First-principles data

[DFT-HSE06] rhombohedral InSe₂Y (No. 166), Hf atom occupying an Y lattice site (Hf_Y), 1 in every 7 substituted (remark: doubtful: it includes the strain energy of another functional's geometry): substitutional energy = 2.59 eV
[DFT-HSE06] BaPdP (P-6m2), (11-20) surface, 6.2 Å film: electronic density of states near the Fermi level (within about 0.2 eV) = 0.434 states/eV per atom
[DFT-r2SCAN] L12 NbRu3 (Pm-3m), Pb substituting for Ru, 1 in 24: unit-cell parameter a = 3.894 Å, average distance from the dopant site to its 12 nearest neighbors = 2.852 Å, per-atom volume change ΔV/V0 = 1.774 %
[DFT-HSE06] antiferrodistortive O₃SrTi, Lu atom occupying a Ti lattice site (Lu_Ti), 1 in every 8 substituted (remark: doubtful): net μ_spin per cell = 1 μ_B
[optB88-vdW] orthorhombic C₃Si₂W (No. 44), (100) slab, 4.6 Å slab: WF = 4.99 eV
[HSE06+D3] monoclinic InS₂SbSe (No. 11), ultrathin sheet, 2-layer stack: calculated Eg^dir = 2.151 eV
[r2SCAN+SOC] triclinic Pb₇S₂Te₅ (No. 2), Sb atom occupying a Pb lattice site (Sb_Pb) (next to 6 Te), 1 in every 14 substituted (remark: doubtful: it includes the strain energy of another functional's geometry): substitutional energy = 0.98 eV
[PET-MAD-S 1.6 (machine-learned potential)] tetragonal Au₆In (No. 123), Ga atom occupying an In lattice site (Ga_In), 1 in every 4 substituted: substitutional energy = 0.24 eV
[DFT-HSE06] AlCaGaZn₂, (100) surface slab, approximately 10 Å in thickness, {100}-oriented in the parent tetragonal frame, tin in place of the outermost aluminum: calculated band gap = 0.00 eV
[PBEsol+SOC] hexagonal Co (No. 191), (0001) slab, 3.2 Å slab: surface energy = 2.72 J/m^2; vs experimental value: Co (phase not stated): mean surface energy 1.95 J/m² (at melting point)
[HSE06+D3] monoclinic SSeSn (No. 10), ultrathin sheet, 2-layer stack: ionisation energy = 6.72 eV
[DFT-HSE06] In2GeSTe2 (P3m1), neutral Te vacancy (next to 6 In), 24-atom cell: electronic density of states near the Fermi level (within about 0.4 eV) = 0.238 states/eV per atom
[HSE12s] orthorhombic O₃SiSr (No. 33): calculated band gap = 6.32 eV
[SevenNet-0 (machine-learned potential)] Ti6CuSe2 (P-62m): GH = 23.08 GPa, modulus of elasticity (Hill average) = 64.22 GPa, elastic constant C11 = 121.2 GPa, elastic constant C12 = 84.72 GPa, elastic constant C13 = 87.16 GPa, elastic constant C33 = 124.8 GPa
[DFT-r2SCAN] tetragonal CaGePt₂Si (No. 129): cell volume per atom = 18.1 Å^3/atom
[DFT-PBEsol] orthorhombic Al₅Fe₆Mn (No. 65), (010) slab, 6.0 Å slab: ⟨dNN⟩ = 2.417 Å, separation of the film's two opposite outermost atomic planes = 4.306 Å, shortest interatomic distance = 2.385 Å